Computed values

| formula | symmetry | measured | functional | result |
|---|---|---|---|---|
| lanthanum ferroborate | R32 | - | r2SCAN | density ρ 4.38 g/cm3; signed distance to the hull of all other phases (positive above) 37 meV per atom; E_coh 6.25 eV/atom |
| Mn3Nb2TaC | Fdd2 | - | r2SCAN | density ρ 9.08 g/cm3; signed distance to the hull of all other phases (positive above) 6 meV per atom; E_coh 5.73 eV/atom; density of states at the Fermi level 0.42 per eV per atom |
| S2O3Br3 | C2 | - | r2SCAN+D4 | density ρ 2.98 g/cm3; signed distance to the hull of all other phases (positive above) 139 meV per atom |
| K2MnS2 | Ibam | - | r2SCAN | density ρ 2.46 g/cm3; signed distance to the hull of all other phases (positive above) -41 meV per atom; E_coh 3.52 eV/atom |
| KYHgSn | F-43m | - | r2SCAN | density ρ 6.38 g/cm3; E_coh 2.53 eV/atom |
| CoCaF6 | Fm-3m | - | r2SCAN+U | density ρ 2.73 g/cm3; signed distance to the hull of all other phases (positive above) 27 meV per atom |
| Si(SeO3)2 | P21/c | - | PBE | density ρ 4.06 g/cm3; signed distance to the hull of all other phases (positive above) 86 meV per atom; E_coh 4.47 eV/atom |
| TiIn2Br6 | P4/mnc | - | r2SCAN | density ρ 4.55 g/cm3; signed distance to the hull of all other phases (positive above) 22 meV per atom; E_coh 3.05 eV/atom |
| PdK2I2Br4 | Imm2 | - | r2SCAN+rVV10 | density ρ 4.35 g/cm3; signed distance to the hull of all other phases (positive above) 35 meV per atom; E_coh 2.69 eV/atom |
| Gd2H4Te | R-3m | - | r2SCAN | density ρ 7.40 g/cm3; signed distance to the hull of all other phases (positive above) 15 meV per atom; E_coh 3.75 eV/atom |
| Mo3S4 | P6_3/m | Mo3S4 (R-3): density = 5.2 g/cm³ (X-ray density from lattice parameters) | r2SCAN | density ρ 5.37 g/cm3; signed distance to the hull of all other phases (positive above) 110 meV per atom; E_coh 4.83 eV/atom; density of states at the Fermi level 0.52 per eV per atom |
| SnMgNa2 | P6_3/mmc | - | PBE | density ρ 2.78 g/cm3; signed distance to the hull of all other phases (positive above) -43 meV per atom; E_coh 1.92 eV/atom; density of states at the Fermi level 0.03 per eV per atom |